First-principles data

compound; symmetry; system; theory; remark; result
cubic Ta2Zr; Fd-3m; neutral zirconium-on-tantalum antisite defect (Zr_Ta), 24-atom supercell; r²SCAN-L; -; electronic density of states near the Fermi level (within about 0.4 eV) 1.839 states/eV per atom
double perovskite strontium aluminum niobate; -; sulfur replacing oxygen (S_O), on 1 of 24 sublattice sites; GW (G0W0 from r²SCAN); -; "calculated widest band gap in the vicinity of the Fermi level 4.346 eV; calculated E_gap (HOMO-LUMO) 4.346 eV"
tetragonal BiSn2In9; P4/mmm; neutral bismuth-on-tin antisite defect (Bi_Sn), 24-atom host supercell, chemical potentials taken from the elemental phases; r²SCAN+D3(BJ)-ATM; doubtful: the cells may differ in a second way, such as a distortion that only some of them made, so their differences needn't come from the stated change; defect formation enthalpy ΔHf -0.05 eV
tetradymite-type Sb2SeTe2; -; beryllium replacing antimony (Be_Sb), on 1 of 14 sublattice sites; r²SCAN+D3(BJ); doubtful; substitutional energy 0.44 eV
tetragonal Mn2Cr2VTa7; I4mm; -; PBEsol+DMFT; -; "largest long-lived d-shell local moment in the paramagnetic state 0.266 μ_B; largest unscreened (instantaneous) d-shell local moment 1.897 μ_B; mass enhancement m*/m 1.170"
FePdSb4; P21/c; -; PET-OMat-S (machine-learned potential); -; formation energy per atom -0.11 eV atom⁻¹
NiGeP3; Cc; neutral Ni vacancy, 30-atom cell, from the pure elements; MACE-MPA-0 (machine-learned potential); -; defect formation enthalpy ΔHf 1.96 eV
hexagonal Rh2Cr; P-62m; -; PBEsol; -; "electronic density of states near the Fermi level (within about 0.2 eV) 1.125 states/eV per atom; polycrystalline shear modulus in the Voigt-Reuss-Hill approximation 133.5 GPa; Hill-averaged Young's modulus 347.3 GPa; elastic stiffness coefficient c11 496.7 GPa; elastic stiffness coefficient c12 214.3 GPa; elastic stiffness coefficient c13 181.1 GPa"
trigonal ZnRu2Ba3O9; P-3m1; neutral oxygen monovacancy (V_O) (next to 2 Ru), 30-atom host supercell, chemical potentials taken from the elemental phases; PBEsol; -; defect formation enthalpy ΔHf 3.82 eV
orthorhombic Ga7AsSb6; Imm2; neutral arsenic-on-antimony antisite defect (As_Sb) (site 2 of 3), 28-atom supercell; r2SCAN; -; "mean outward relaxation of the nearest neighbours around the defect -0.137 Å; maximum host-atom displacement 0.153 Å"
(100)-oriented tetragonal Ni2PtZr2 surface; P4/mbm; 10.3 Å thick; r2SCAN; -; "average nearest-neighbor distance ⟨dNN⟩ 2.534 Å; slab thickness between the outermost nuclei 8.832 Å; minimum interatomic distance 2.401 Å"
monoclinic Zn3Hg2Se5; Cm; neutral selenium self-interstitial (Se_i), 30-atom supercell; HSE06; -; "calculated widest band gap in the vicinity of the Fermi level 0.839 eV; calculated E_gap (HOMO-LUMO) 0.839 eV"